First-principles data

When a N dopant on an O site next to a N dopant on an O site in rock salt MgO (charge +1, spin 1/2, about D2h symmetry, nucleus: Mg with 4 O at 1.95 to 2.20 Å and 2 N at 1.97 Å, 1.97 Å from the atom with the most spin, mean of 2 alike) is calculated with DD-PBE0 on HSE06 geometries (remark: this charge is never the stable one; the isotropic part lacks core polarization), the isotropic part of the ²⁵Mg hyperfine tensor is 2.21 MHz and the axial component b of the ²⁵Mg hyperfine tensor (A∥ = A_iso + 2b) is -0.28 MHz.
When a Mg dopant on an Al site next to a vacancy on the N sublattice in wurtzite AlN (P6₃mc) (charge -1, spin 1/2, about Cs symmetry, nucleus: Mg with 3 N at 2.03 to 2.07 Å, part of the defect, 3.0 Å from the atom with the most spin) is calculated with r²SCAN on HSE06 geometries (remark: the isotropic part lacks core polarization), the isotropic part of the ²⁵Mg hyperfine tensor is 0.95 MHz and the axial component b of the ²⁵Mg hyperfine tensor (A∥ = A_iso + 2b) is -0.88 MHz.
When an As dopant on a Si site next to a Mg dopant on a Si site in 4H-SiC (4H polytype, charge 0, spin 1/2, on the quasi-cubic site of Si and the quasi-cubic site of Si, about C1 symmetry, nucleus: Mg with 4 C at 2.06 to 2.17 Å, part of the defect, 2.17 Å from the atom with the most spin) is calculated with HSE06 hybrid DFT (remark: the isotropic part lacks core polarization), the isotropic part of the ²⁵Mg hyperfine tensor is 3.90 MHz and the axial component b of the ²⁵Mg hyperfine tensor (A∥ = A_iso + 2b) is -3.47 MHz.
We ran PBEsol on HSE06 geometries on a B dopant on a Si site next to a Mg dopant on a Si site in beta-Si₃N₄ (charge -2, spin 1/2, about Cs symmetry, nucleus: Mg with 4 N at 1.93 to 2.00 Å, part of the defect, 2.0 Å from the atom with the most spin) (remark: the isotropic part lacks core polarization) and found that its isotropic part of the ²⁵Mg hyperfine tensor is 3.06 MHz and its axial component b of the ²⁵Mg hyperfine tensor (A∥ = A_iso + 2b) is -0.14 MHz.
We ran DD-PBE0 on HSE06 geometries on a Mg dopant on a Hf site next to a Nb dopant on a Hf site in monoclinic HfO₂ (charge -2, spin 1/2, about C1 symmetry, nucleus: Mg with 6 O at 2.05 to 2.28 Å, part of the defect, 3.78 Å from the atom with the most spin) (remark: the isotropic part lacks core polarization) and found that its isotropic part of the ²⁵Mg hyperfine tensor is -1.02 MHz and its axial component b of the ²⁵Mg hyperfine tensor (A∥ = A_iso + 2b) is -0.14 MHz.